Simulation summary

Calculations on La_{Y} in orthorhombic perovskite YScO3 (1 out of 8) with SG4 yield a substitutional energy of 0.27 eV.
Calculations on I_{Se} (site 2 of 3) in monoclinic Hg6SSe5 (#5) (1 out of 15) with rVV10 yield a substitutional energy of 0.15 eV.
With PBEsol, we obtain for As_{Cu} in rhombohedral LaCuO3 (1 out of 8) (remark: doubtful) a substitutional energy of -3.15 eV.
Calculations on Bi_{S} in orthorhombic AgCNS (#58) (1 out of 8) with PET-OMat-S (machine-learned potential) yield a substitutional energy of 2.02 eV.
With r2SCAN+D3(BJ)-ATM, we obtain for In_{Ga} (site 2 of 6) in monoclinic Ga6As5Sb (#6) (1 out of 24) a substitutional energy of 0.23 eV.
Calculations on W_{Zr} in monoclinic ZrTi2NiSi4 (#6) (1 out of 4) with r2SCAN yield a substitutional energy of 1.74 eV.
Calculations on Pb_{Sn} in monoclinic Be2Sn2P3As (#5) (1 out of 12) with r2SCAN+SOC (remark: doubtful: it includes the strain energy of another functional's geometry) yield a substitutional energy of 0.80 eV.
Calculations on Sb_{S} (site 3 of 8) in trigonal NbSn3S8 (#156) (1 out of 24) with r2SCAN+D3(BJ) (remark: doubtful: the cells may differ in a second way, such as a distortion that only some of them made, so their differences needn't come from the stated change) yield a substitutional energy of 2.56 eV.
Calculations on Sn_{Ga} (12-fold site) in tetragonal AgGa6 (#123) (1 out of 24) with vdW-DF3-opt2 (remark: doubtful: it includes the strain energy of another functional's geometry) yield a substitutional energy of 0.20 eV.
With r2SCAN+D3(BJ), we obtain for As_{Se} (site 2 of 4) in trigonal HfZrSn2Se8 (#164) (1 out of 24) (remark: doubtful) a substitutional energy of 1.85 eV.
With HSE06, we obtain for Sr_{Ba} (9-fold site) in hexagonal Ba5Al5P (#187) (1 out of 15) (remark: doubtful: it includes the strain energy of another functional's geometry) a substitutional energy of 0.19 eV.
With SOGGA, we obtain for In_{Pd} in tetragonal SrPdAgGe2 (#119) (1 out of 5) (remark: doubtful: it includes the strain energy of another functional's geometry) a substitutional energy of 0.58 eV.